Computed values

Within r²SCAN, trigonal LiBaIrF6 (space group #163) is found to have a rigidity modulus of 16 GPa and a modulus of elasticity in tension of 43 GPa.
rhombohedral HgMo2Te4 (space group #166) was studied in HSE06+D3, where its cell volume per atom equals 23.9 Å3/atom.
Within HSE06, tetragonal NaBa2WO4N (space group #99) is found to have a theoretical min. direct gap of 2.94 eV.
Within GGA-PBEsol, Zr3Zn (space group P4/mmm) is found to have a density of 6.95 g/cm^3, a decomposition energy (negative if stable) of 25 meV atom⁻¹ and an electronic density of states at the Fermi level N(E_F) of 1.01 per eV per atom.
Within r2SCAN+U, perovskite LuMnO3 is found to have a rigidity modulus of 77 GPa and a modulus of elasticity in tension of 203 GPa.
Within r2SCAN+rVV10, orthorhombic Cs2MgTe2 (space group #72) is found to have a rigidity modulus of 5 GPa and a modulus of elasticity in tension of 13 GPa.
trigonal ZnSc2Mo3N6 (space group #156) was studied in r2SCAN+rVV10, where its cell volume per atom equals 10.4 Å3/atom.
Cu2BeSnSe4 (space group I-4) was studied in r²SCAN, where its cell volume per atom equals 21.5 Å3/atom.
Within r²SCAN, monoclinic HfMo2O8 (space group #15) is found to have a formation energy from the elements of -2.55 eV per atom.
Within G0W0 from r2SCAN, tetragonal RbInTe2 (space group #140) is found to have a smallest vertical quasi-particle gap at the G₀W₀ level with an r²SCAN reference of 2.64 eV and an E_g,dir − E_g (G0W0 on r2SCAN) of 0.30 eV.
orthorhombic BaCuO2 (space group #63) was studied in r2SCAN+U, where its density equals 5.86 g/cm^3 and its decomposition energy (negative if stable) equals -25 meV atom⁻¹.
trigonal LiPd2Be15 (space group #156) was studied in r²SCAN, where its density equals 3.66 g/cm^3, its decomposition energy (negative if stable) equals 26 meV atom⁻¹, its cohesive energy E_c equals 3.89 eV per atom and its electronic density of states at the Fermi level N(E_F) equals 0.12 per eV per atom.
tetragonal Hf7Zr8GeO32 (space group #121) was studied in HSE06, where its cell volume per atom equals 11.0 Å3/atom.
tetragonal WGe2 (space group #139) was studied in r²SCAN, where its compression modulus equals 191 GPa.
orthorhombic ZnPbP8 (space group #63) was studied in r²SCAN, where its density equals 3.23 g/cm^3, its decomposition energy (negative if stable) equals 119 meV atom⁻¹ and its cohesive energy E_c equals 3.16 eV per atom.
Hf2NbTc (space group Fm-3m) was studied in a learned potential, on a structure that the potential relaxed and DFT didn't, where its mean atomic volume of the structure optimised with a machine-learned potential and not with DFT equals 18.33 Å3/atom, its ΔE_f with both energy and relaxation from an ML potential instead of DFT equals -0.088 eV per atom and its MLIP energy above competing phases (MLIP-relaxed structure, no DFT relaxation) equals 174 meV atom⁻¹.
Within r2SCAN+rVV10, rhombohedral Co2AlRh3Se2S6 (space group #166) is found to have a rigidity modulus of 48 GPa and a modulus of elasticity in tension of 124 GPa.
monoclinic Mg2Ni3O8 (space group #12) (temperature: 300, mass of: Mg, mass: 55.0) was studied in Boltzmann equation in r2SCAN+U, with Mg's mass set to 55, where its directionally averaged κ_L at 300 K from the r2SCAN+U phonon BTE with one element's mass altered equals 19.05 W/(m·K), its κ_L along the highest-κ_L direction with one element's mass modified (BTE, r²SCAN+U, 300 K) equals 22.47 W/(m·K), its r2SCAN+U BTE phonon thermal conductivity κ_ph in the direction of poorest heat conduction at 300 K, with one element's atomic mass changed equals 13.27 W/(m·K), its lattice thermal conductivity anisotropy ratio κ_max/κ_min at 300 K (BTE, r2SCAN+U, one element's mass changed) equals 1.69, its r2SCAN+U BTE mean phonon thermal conductivity κ_ph at 300 K with no isotope disorder and the mass of one element substituted equals 19.67 W/(m·K) and its mean fractional linewidth ⟨Γ/ω⟩ at T = 300 K from the phonon BTE (r2SCAN+U, one element assigned a different mass) equals 0.79 %.
Within r2SCAN, from the optical spectrum, orthorhombic PrRh2SbN (space group #63) is found to have a Drude plasma frequency of 3.00 eV.
Within r2SCAN, of the electrons alone, at long wavelengths, trigonal RbNa2Sc(PO4)2 (space group #164) is found to have a refractive index anisotropy (Δn) of 0.021 and a refractive index (RI) of 1.667.
tetragonal RhBe2 (space group #139) was studied in r²SCAN, where its theoretical band gap E_g equals 0.00 eV. Experiment gives RhBe2 (phase not stated) a band gap of 0 eV (a metal, no gap).
Within HSE06, YAsO3 (space group P21/c) is found to have a theoretical min. direct gap of 4.08 eV and a theoretical fundamental gap including spin–orbit effects of 3.97 eV.
triclinic Si2Te3 (space group #1) (temperature: 300) was studied in r2SCAN+rVV10, where its isotropic average of the lattice thermal conductivity tensor at 300 K without isotopic disorder (phonon Boltzmann equation, r2SCAN meta-GGA) equals 0.83 W/(m·K), its four-phonon scattering fraction for heat-carrying modes at 300 K from the Boltzmann transport equation with r2SCAN equals 15.9 % and its thermal-conductivity-weighted median phonon mean free path at 300 K from r2SCAN BTE calculations equals 36.0 nm.
Within r2SCAN+rVV10, orthorhombic Cd3O2Se (space group #62) (NSP calculation) is found to have a cell volume per atom of 20.1 Å3/atom.